Simulation summary

α-gallium sesquioxide, S dopant on an O site, neutral, 1e20 defects/cm³, averaged over directions
functional: PBEsol (partly with r2SCAN force constants) + T-matrix and Boltzmann transport
remark: the same calculation in r2SCAN missed its lab check
lattice thermal conductivity at 200 K: 22.1 W/(m K)
lattice thermal conductivity at 400 K: 10.1 W/(m K)
lattice thermal conductivity at 600 K: 6.75 W/(m K)